{"compound": "orthorhombic YCuZrS4", "space_group": "Imma, no. 74", "method": "r2SCAN + spin-orbit coupling", "energy separation of the spin-split valence bands [meV]": 0.00, "valence-band spin-splitting coefficient α [eV Å]": 0.00, "energy separation of the spin-split conduction bands [meV]": 0.00, "spin-splitting coefficient α for conduction electrons [eV Å]": 0.00}
{"compound": "rhombohedral BaBi2Al2O7", "space_group": "R32, no. 155", "method": "r2SCAN + spin-orbit coupling", "energy separation of the spin-split valence bands [meV]": 0.00, "energy separation of the spin-split conduction bands [meV]": 44}